{"compound": "CrSCl", "space_group": "I41md", "system": "element: Cr", "method": "PBEsol+U+V (U and V by linear response)", "DFT+U+V bandgap Eg (PBEsol functional) [eV]": 1.67}